{"formula": "low-density amorphous InGaZnO4 (5.24 g/cm³)", "case": "O atom (bonded to 1 In, 2 Ga and 1 Zn; 3.46 Å from the defect) at interstitial H (charge -1; as H on metal; nearest metals Ga at 1.6 Å, Zn at 1.7 Å, In at 3.3 Å, Ga at 3.4 Å and In at 3.4 Å)", "xc": "HSE06 on r2SCAN geometries", "remark": "such values missed their lab check; a learned potential made the glass; usually not the lowest form at this charge", "quadrupole coupling C_Q of ¹⁷O [MHz]": -2.91}